Computed values

## SiCl3 adsorbed on Si-terminated NiSi2(111) precovered with 5.2 Cl per nm², 1.15 nm² cell
r2SCAN+rVV10//rev-vdW-DF2 results
remark: the same calculation in rev-vdW-DF2 missed its lab check on clean surfaces
E_f [HCl(g)/SiH4(g)/H2(g) reference]: -3.00 eV
change in adsorption energy relative to the clean surface (positive = weaker binding): 0.50 eV

## H interstitial near the amorphous La2O3/amorphous SiO2 interface, 1.6 Å into the amorphous La2O3 from interface 1, bonded to 1 La + 1 O at charge +1, bonded to 3 La at charge -1, Fermi level at the VBM of amorphous La2O3, against H2 molecules
HISS results
remark: one site in one model; the H stays a proton, with its electrons on the stack's own atoms; not checked against measurements
formation energy of the 0 charge state: 1.93 eV

## CHOH adsorbate on the Rh(211) slab with a pre-existing adlayer of 1.7 Cp rings/nm², 1.78 nm² cell
optB88-vdW//rev-vdW-DF2 results
remark: the same calculation in rev-vdW-DF2 missed its lab check on clean surfaces; the search may have missed a lower arrangement of the layer
E_f [CH4(g)/H2O(g)/H2(g) reference]: 0.69 eV

## interstitial carbon close to the interface of SiO2 with the (11-20) face of 4H-SiC, 0.7 Å into the 4H-SiC from interface 2, bonded to 1 C + 3 Si at charge +2, bonded to 1 C + 3 Si at charge -2, Fermi level at the VBM of 4H-SiC, against graphite
HSE06 results
remark: one site in one model; includes a wider rearrangement of the stack; the defect moves or rebonds away from this site; not converged with the cell's size; not checked against measurements
formation energy of the -1 charge state: 4.45 eV
formation energy of the -2 charge state: 6.51 eV

## O interstitial near the amorphous Al2O3/amorphous In3GaZn2O8 interface, 3.6 Å into the amorphous Al2O3 from interface 1, bonded to 1 Al + 1 In + 1 O at charge +1, bonded to 3 Al at charge -2, Fermi level at the VBM of amorphous In3GaZn2O8, against O2 molecules
HISS results
remark: one site in one model; its depth differs with its charge; not checked against measurements
formation energy of the +1 charge state: 0.02 eV

## AlH2(N(CH3)3)/Ni2Al3(10-11) (Al-terminated)
optB88-vdW//rev-vdW-DF2 results
remark: the same calculation in rev-vdW-DF2 missed its lab check
formation energy referenced to solid Al and gas-phase CH4, NH3 and H2: 0.88 eV

## NH2 on ethylbenzene-modified Mo(321) (1.2 ethylbenzene molecules nm⁻²), 1.67 nm² cell, PhEt: ethylbenzene
optB88-vdW//rev-vdW-DF2 results
remark: the same calculation in rev-vdW-DF2 missed its lab check on clean surfaces
formation energy ΔEf with respect to gaseous NH3 and H2: -1.71 eV

## O_i near the SiO2/Si0.75Ge0.25(001) interface, Si0.75Ge0.25 strained to Si, 3.7 Å into the amorphous SiO2 from interface 2, bonded to 1 O + 1 Si at charge 0, bonded to 2 Si at charge -2, Fermi level at the VBM of Si0.75Ge0.25, against O2 molecules
HISS results
remark: one site in one model; not checked against measurements
formation energy of the 0 charge state: 1.47 eV

## TaCp adsorbed on Si-terminated TaSi2(10-12) precovered with 11.8 Si per nm², 1.53 nm² cell
optB88-vdW//rev-vdW-DF2 results
remark: the same calculation in rev-vdW-DF2 missed its lab check on clean surfaces
ΔEf (vs. Ta(s), CH4(g), H2(g)): 3.17 eV
change in adsorption energy relative to the clean surface (positive = weaker binding): -0.47 eV

## substitutional Cl at the O site in low-density amorphous InGaZnO4 (ρ = 5.24 g/cm³), at an O site originally bonded to Ga at 1.86 Å, Ga at 1.90 Å, Zn at 2.03 Å, Zn at 2.27 Å, Fermi level at the conduction band minimum, against ½Cl2 and ½O2
r2SCAN results
remark: a learned potential made the glass; not checked against measurements; one site in one model; it settled at another place or with other bonds; includes a lasting rearrangement of the glass
energy required to form the defect in charge state +1: 1.35 eV

## Cu(cyclo[CH2CH2CHCHCH2CHCHCH])(hfac) adsorbed on Al/Cu-terminated η2-CuAl(001) (axes b < c < a), hfac: hexafluoroacetylacetonate
rev-vdW-DF2 results
remark: this method missed its lab check; close to its periodic image, so may depend on the cell's size
E_f [Cu(s)/CH4(g)/H2O(g)/HF(g)/H2(g) references]: 14.58 eV

## CH3CHCHC/Ir(100) adsorption system
r2SCAN+rVV10//rev-vdW-DF2 results
remark: the same calculation in rev-vdW-DF2 missed its lab check
formation energy ΔEf with respect to gaseous CH4 and H2: 2.73 eV

## Si vacancy near the Si2N2O/Si(001) interface, 5.0 Å into the Si from interface 2, at a site bonded to 4 Si, Fermi level at the VBM of Si, against Si
r2SCAN results
remark: one site in one model; a nearby site is lower; a lower state of another sort isn't counted; not checked against measurements
formation energy of the -1 charge state: 3.80 eV

## near-interface interstitial O atom in the Al2O3-on-Al0.25Ga0.75N(0001) stack, 5.4 Å into the Al0.25Ga0.75N from interface 2, the N face, (000-1), of Al0.25Ga0.75N against Al2O3, bonded to 2 Al + 2 Ga at charge +2, bonded to 2 Al + 1 N at charge 0, Fermi level at the VBM of Al0.25Ga0.75N, against O2 molecules
r2SCAN results
remark: one site in one model; includes a wider rearrangement of the stack; the defect moves or rebonds away from this site; not checked against measurements
formation energy of the +2 charge state: -0.82 eV
formation energy of the +1 charge state: 0.15 eV

## Zn on Hf's site near the interface of amorphous HfO2 on amorphous In3GaZn2O8, 5.4 Å into the amorphous HfO2 from interface 1, at a site bonded to 6 O, Fermi level at the VBM of amorphous In3GaZn2O8, against hcp Zn and hcp Hf
r2SCAN results
remark: one site in one model; not checked against measurements
formation energy of the 0 charge state: 9.09 eV
formation energy of the -1 charge state: 9.63 eV
formation energy of the -2 charge state: 9.83 eV

## Pd2Si (P-62m), neutral Pd vacancy, rich limits set by the pure elements or spontaneous vacancies, ignoring other compounds
RPBE on r2SCAN geometries results
remark: not checked against measurements
formation energy under Pd-rich conditions: 1.44 eV
formation energy under Si-rich conditions: 0.45 eV

## H interstitial defect in the vicinity of the orthorhombic Hf0.5Zr0.5O2(100)/a-SiO2 interface, 1.8 Å into the amorphous SiO2 from interface 1, bonded to 1 O at charge +1, bonded to 1 Si at charge -1, Fermi level at the VBM of orthorhombic Hf0.5Zr0.5O2, against H2 molecules
r2SCAN results
remark: one site in one model; its depth differs with its charge; not checked against measurements
formation energy of the +1 charge state: -2.98 eV
formation energy of the -1 charge state: 3.46 eV

## CH adsorbed on Si-terminated tetragonal WSi2(112) precovered with 12.1 O per nm², 1.24 nm² cell
optB88-vdW//rev-vdW-DF2 results
remark: the same calculation in rev-vdW-DF2 missed its lab check on clean surfaces; the surface itself rearranges; the layer rearranges into a higher form than its reference, and a lower one may exist; may include a further rebuilding of the surface
formation energy ΔEf with respect to gaseous CH4 and H2: 1.49 eV
change in adsorption energy relative to the clean surface (positive = weaker binding): 0.73 eV

## nitrogen adatom on chlorine-precovered ruthenium (0001) (5.9 × 10¹⁴ Cl atoms/cm²), 1.02 nm² cell
r2SCAN+rVV10//rev-vdW-DF2 results
remark: the same calculation in rev-vdW-DF2 missed its lab check on clean surfaces
formation energy ΔEf with respect to gaseous NH3 and H2: 0.24 eV
change in adsorption energy relative to the clean surface (positive = weaker binding): 0.62 eV

## interstitial H atom near the interface of an Al2O3 layer on Ge(001), 4.6 Å into the amorphous Al2O3 from interface 1, the upper (001) face of Ge against Al2O3, bonded to 1 O at charge +1, bonded to 2 Al at charge -1, Fermi level at the VBM of Ge, against H2 molecules
HISS results
remark: one site in one model; includes a wider rearrangement of the stack; not checked against measurements
formation energy of the +1 charge state: -1.45 eV

## Pt(C2H5)F5/Pt(111) adsorption system
r2SCAN+rVV10//rev-vdW-DF2 results
remark: the same calculation in rev-vdW-DF2 missed its lab check
formation energy referenced to solid Pt and gas-phase CH4, HF and H2: 4.33 eV

## a Ga vacancy near the interface of Si3N4 on the polar faces of Al0.25Ga0.75N, 5.8 Å into the Al0.25Ga0.75N from interface 1, the metal face, (0001), of Al0.25Ga0.75N against Si3N4, at a site bonded to 4 N, Fermi level at the VBM of Al0.25Ga0.75N, against α-Ga
r2SCAN results
remark: one site in one model; the defect moves or rebonds away from this site; not checked against measurements
formation energy of the +3 charge state: 6.48 eV
formation energy of the +2 charge state: 7.00 eV
formation energy of the +1 charge state: 7.37 eV

## cyclo[CCCHCHCH] adsorbed on Co/Si-terminated CoSi2(110)
r2SCAN+rVV10//rev-vdW-DF2 results
remark: the same calculation in rev-vdW-DF2 missed its lab check; the surface itself rearranges
formation energy ΔEf with respect to gaseous CH4 and H2: 6.07 eV

## O interstitial in 1:1:2 (In:Ga:Zn) amorphous In-Ga-Zn oxide, at a site where it rests at charge 0 as a peroxide ion, with O bonded to In at 2.17 Å, Zn at 2.25 Å, In at 2.31 Å, and O bonded to Zn at 1.95 Å, In at 2.12 Å, Fermi level at the conduction band minimum, against ½O2
DD-PBE0 results
remark: a learned potential made the glass; not checked against measurements, and a related check on crystals missed; a single hole may be bound too weakly; one site in one model
energy required to form the defect in charge state -1: -0.24 eV